First-principles data

formula	symmetry	case	theory	result
tetragonal FeCoPtNi	No. 119	neutral nickel-on-platinum antisite defect (Ni_Pt), 32-atom cell, from the pure elements	r2SCAN	energy of formation 0.64 eV
cubic Cs2TlMnCl6	No. 225	-	PBEsol	elastic stiffness c44 6.74 GPa; largest on-site spin moment 3.735 μ_B; polycrystalline Poisson's ratio ν (Hill average) 0.331; longitudinal sound speed in the polycrystalline material 2.963 km/s; vt (polycrystal) 1.489 km/s; Debye temperature from elastic constants 161.0 K